Computed values

PBEsol run on ZnSiO3 (R3c) finished: lowest optical phonon at the zone centre (negative if imaginary) = 104.2 cm⁻¹, mean electronic relative permittivity = 4.064, lattice thermal conductivity across the c axis at 300 K = 10.31 W/(m K), long-wavelength refractive index (mean over directions) = 2.016, birefringence (extraordinary less ordinary index) = -0.028; vs experiment: ZnSiO3 (amorphous): refractive index = 1.65 (at 589 nm)
rVV10 run on γ-SeO2 (Pmc2_1) finished: lowest optical phonon at the zone centre (negative if imaginary) = 24.24 cm⁻¹
PBEsol run on Sr2Mg2HfScPd4 (C222) finished: lowest optical phonon at the zone centre (negative if imaginary) = 71.21 cm⁻¹
r2SCAN run on Cd2Zn4SeS5 (P1), +2% uniaxial strain along [001] finished: lowest optical phonon at the zone centre (negative if imaginary) = 51.66 cm⁻¹, mean electronic relative permittivity = 5.652, long-wavelength refractive index (mean over directions) = 2.377